PtSSe in #160 (R3m atomic arrangement with 12% mixed pairs) was studied in r²SCAN-L (remark: doubtful: it includes the strain energy of another functional's geometry), where its energy difference ΔE with respect to the R-3m arrangement having 25% dissimilar-atom pairs equals -0.487 meV atom⁻¹.